Computed values

formula	symmetry	system	theory	remark	result
the reaction TiBr4* + SiCl3* → TiBr3* + SiBrCl3* on Si/Ti-terminated C54-TiSi2(131) (axes a < b < c)	-	-	optB88-vdW//rev-vdW-DF2	the same calculation in rev-vdW-DF2 missed its lab check; further bonds break past the saddle; the top lies below the separated reactants or products	activation barrier with respect to the separately adsorbed reactants 0.35 eV
SiO2 on the polar faces of GaN	-	O atom (bonded to 1 Si at 1.62 Å and 1 Ga at 1.82 Å with an angle of 125°; 2.7 Å from the defect's centre; 1.0 Å into the amorphous SiO2 from the interface at the Ga face (0001) of GaN) at an O vacancy (charge 0; 0.7 Å into the amorphous SiO2 from the interface at the Ga face (0001) of GaN) in a stack	r²SCAN ΔSCF on HSE06 geometries	atoms' shifts narrowly missed their lab check; one small model of the interface	defect-induced shift in the O 1s binding energy of the same atom -0.29 eV
α-cristobalite SiO2(101) with 4.9 single silanols per nm²	-	band of the symmetric C-H stretch of CH2 bonded to two C (2 modes per cell) at the reacting site after the step O-H* + SiMe3(NC4H8) → O-SiMe2(NC4H8)* + CH4, 1.6 nm² cell	r²SCAN+rVV10	such values missed their lab check in r2SCAN+rVV10; the product may have lower forms	intensity-weighted band center in the harmonic approximation 3055 cm⁻¹; Morse-corrected vibrational frequency 2925 cm⁻¹; harmonic band position after H → D exchange 2225 cm⁻¹
ordered Mg0.75Cd0.25Te	P-43m	Ga substituting for Cd, chemically ordered alloy	HSE06	this method missed its lab check	highest stable charge state 1 e; lowest thermodynamically stable charge state -1 e
LiF(100) surface	-	ligand transfer F* + WCl6 → Cl* + WFCl5, which hands Cl to a top Li atom (originally bonded to 5 F), 1.18 nm² supercell	r²SCAN+rVV10	-	Cl-Li separation at the saddle point (bond formed in the reaction) 2.65 Å; W-F separation at the saddle point (bond formed in the reaction) 1.95 Å; W-Cl separation at the saddle point (bond broken in the reaction) 2.59 Å; length of the shortest of 5 scissile F-Li bonds in the transition-state geometry 1.82 Å; length of the longest of 5 scissile F-Li bonds in the transition-state geometry 3.99 Å; lower bound on the imaginary-mode wavenumber of the transition state 26 cm⁻¹
amorphous InZnO_x (In/Zn = 1/3)	-	Zn atom (bonded to 4 O; 3.08 Å from the defect) at interstitial H (charge +1; as a hydroxyl; nearest metals Zn at 2.3 Å, Zn at 2.5 Å, In at 2.8 Å, In at 2.8 Å and In at 3.0 Å)	r2SCAN	not checked against measurements; a learned potential made the glass; includes a lasting rearrangement of the glass; without the cell's charged background, about 0.2 eV higher per unit of positive charge; with the core hole its sign may differ	initial-state Zn 1s core-level shift (CLS) from the mean Zn binding energy in the defect-free film 0.15 eV; initial-state contribution to the Zn 1s binding energy shift, referenced to the same atom with no defect present -0.08 eV
ScAl	Pm-3m	Re migration by the vacancy mechanism, on Al's site, paired with a vacancy of Al	PBEsol on r²SCAN geometries	not checked against measurements	impurity–vacancy binding energy (positive if attractive) -0.03 eV
the reaction Al(N(CH3)2)2Cl* → Al(N(CH3)2)Cl* + N(CH3)2* on Al/Cu-terminated θ-CuAl2(101)	-	-	rev-vdW-DF2	this method puts whole depositions too far uphill	ΔE of reaction with adsorbates at infinite separation 0.12 eV
Ge(111) with a single hydrogen atom chemisorbed on each first-layer germanium atom	-	etch step (*Ge)GeF3 → *GeF + GeF2(g) (GeF2 leaving), cell area 1.25 nm²	r²SCAN+rVV10	its k-points omit Γ, so the gap may be too wide	lowest unoccupied eigenvalue of the reacted slab, referenced to the vacuum level, with no gas-phase products present -3.51 eV
MgZnO2 in space group Pmc2₁ with 3.12% Ce substitution on the Mg sublattice, 6.6×10²⁰ cm⁻³	-	atomically ordered alloy, neutral dopants on a regular lattice, r2SCAN cell of the dopant-free crystal, SOC off	LAK on r²SCAN geometries	not checked against measurements	E_F − E_C 0.720 eV
gaseous Ta(SH)4	-	name: tetrakis(sulfanyl)tantalum	binary-encounter-Bethe (BEB) theory on G0W0 levels//ωB97X-D3(BJ)	not checked against measurements	8 eV total electron ionisation (EI) cross-section 0.0875 Å²; 10 eV total electron ionisation (EI) cross-section 0.430 Å²; 12 eV total electron ionisation (EI) cross-section 2.02 Å²; 15 eV total electron ionisation (EI) cross-section 5.73 Å²; 20 eV total electron ionisation (EI) cross-section 11.4 Å²; 30 eV total electron ionisation (EI) cross-section 18.2 Å²
ordered In0.25Al0.75As	P-43m	Cd substituting for Al, chemically ordered alloy	DD-RSH-CAM	a further charge may be stable; this method missed its lab check	highest stable charge state 0.00 e; lowest thermodynamically stable charge state -1 e
*BH2N(C(CH3)(NCH3))(CH3) → *Me-amd + *BH2 over Rh(111)	-	Me-amd: N,N'-dimethylacetamidinate	harmonic transition-state theory on r²SCAN+rVV10//rev-vdW-DF2	the same calculation in rev-vdW-DF2 missed its lab check on barriers; a lower, chelated state may have been missed; the slab's lower magnetic state isn't used	200 °C forward rate constant, log10(k/s⁻¹) 4.5; 300 °C forward rate constant, log10(k/s⁻¹) 6.1; 400 °C forward rate constant, log10(k/s⁻¹) 7.2
clean Ru(0001)	-	surface Ru atom (bonded to 9 Ru, and to C of the adsorbate; 0.1 Å above the adsorbate-free surface's top heavy atom) beside intact adsorbed Co(CO)3(NO), adsorbed at a surface density of 0.99 × 10¹⁴ per cm²	RPBE ΔSCF on r²SCAN+rVV10 geometries	its lab check passed, but had no case like this; partly dissociated, with a bond stretched by over 18%	Ru 3d5/2 core-level binding energy (CLBE, Fermi-level reference, aligned to one measured peak) 279.74 eV; Ru 3d5/2 chemical shift referenced to the substrate's own Ru 3d5/2 line -0.26 eV
hydrolytic cleavage of the germanium–oxygen bond of the GeO2 model compound Ge(OH)3-OGe(OH)3 by H2O in an aqueous medium	-	in neat water with 4 additional explicit waters, associative route	r²SCAN-D4/SMD//B3LYP-D4	this method missed its lab check; the change with temperature is unreliable	log10 of the reaction rate per bond in 1/s from the Eyring equation for pure water at 80 °C 6.1; log10 of the reaction rate per bond in 1/s from the Eyring equation for pure water at 160 °C 5.0
baddeleyite-type HfO2	-	complex formed by Sn substituting for Hf and Sr substituting for Hf, charge -1, spin 1/2, about C1 symmetry, nucleus: Hf with 7 O at 2.04 to 2.21 Å, 2.17 Å from the atom with the most spin	r²SCAN on HSE06 geometries	this charge is never the stable one; the isotropic part lacks core polarization	¹⁷⁷Hf isotropic hyperfine parameter a_iso -9.89 MHz; axial part (A∥ − A_iso)/2 of the ¹⁷⁷Hf hyperfine tensor -0.52 MHz